DFT results

| Crystal | Space group | Method | Formation enthalpy [eV atom⁻¹] |
|---|---|---|---|
| Cs2TiBr4Cl2 | C2/m | r2SCAN+rVV10 | -1.90 |
| Pu2Br2Cl3 | #12 | r2SCAN+U | -2.25 |
| Zr2Fe3Sn | P63/mmc | r2SCAN | -0.25 |
| SnGa6Mg | #38 | r2SCAN | 0.09 |
| Mn6Co5Ir | Immm | r2SCAN | -0.17 |
| C15H10Cl2N2O2 | P-1 | r2SCAN+rVV10 | -0.09 |
| TiTa8W2 | C2/m | r2SCAN | -0.03 |
| Nb14TaGe | #123 | r2SCAN | -0.05 |
| K3Ce3TiS8 | R-3m | r2SCAN+rVV10 | -1.96 |
| UPd2Rb2S4 | #12 | r2SCAN | -1.24 |
| CuNi6V2 | #136 | r2SCAN | -0.15 |
| FeLa3Br3 | #11 | r2SCAN+rVV10 | -1.31 |
| NpTh2N5 | #15 | r2SCAN | -1.56 |
| Al7Cu2La3 | #166 | r2SCAN | -0.51 |
| Al16Ni3Hf4 | #123 | r2SCAN | -0.41 |
| MoRh2Ba3O9 | #194 | r2SCAN | -2.29 |